DFT results

When Co$_3$AsO$_8$ in C2/m is calculated with r2SCAN+U (on a learned potential's structures, which DFT didn't relax again where its forces were small, with any size correction from that potential's own relaxations) (remark: here with no correction for the supercell's size), the migration barrier for O by vacancies in all three directions is 2.30 eV.
We ran r2SCAN+U (on a learned potential's structures, which DFT didn't relax again where its forces were small, with any size correction from that potential's own relaxations) on PbCuO$_2$ in Imma (ion: O, by: vacancy, directions: 3) (remark: here with no correction for the supercell's size) and found that its migration barrier for O by vacancies in all three directions is 0.91 eV.
When cubic LAO is calculated with r2SCAN (on a learned potential's structures, which DFT didn't relax again where its forces were small, with any size correction from that potential's own relaxations), the migration barrier for O by vacancies in all three directions is 0.80 eV.
We ran r2SCAN+U (on a learned potential's structures, which DFT didn't relax again where its forces were small, with any size correction from that potential's own relaxations) on Ac$_4$Cu$_3$WO$_{12}$ in R$\bar{3}$c (ion: O, by: vacancy, directions: 3) (remark: here with no correction for the supercell's size) and found that its migration barrier for O by vacancies in all three directions is 0.60 eV.
We ran r2SCAN (on a learned potential's structures, which DFT didn't relax again where its forces were small, with any size correction from that potential's own relaxations) on BeO in Pm-3n (ion: O, by: vacancy, directions: 3) and found that its migration barrier for O by vacancies in all three directions is 1.12 eV.
We ran r2SCAN+U (on a learned potential's structures, which DFT didn't relax again where its forces were small, with any size correction from that potential's own relaxations) on Sr2GeVO6 in I4/mmm (ion: O, by: vacancy, directions: 3) (remark: here with no correction for the supercell's size) and found that its migration barrier for O by vacancies in all three directions is 0.40 eV.